[Boltzmann equation in PET-MAD, on a structure that the potential relaxed and DFT didn't] strontium oxide SrO₂ [I4/mmm], temperature: 300: MLIP-BTE average phonon linewidth normalized by frequency at 300 K = 39.78 %
[Boltzmann equation in PET-OMat, on a structure that the potential relaxed and DFT didn't] cesium nickel oxide Cs₃NiO₃ [P1̄], temperature: 300: MLIP-BTE average phonon linewidth normalized by frequency at 300 K = 8.12 %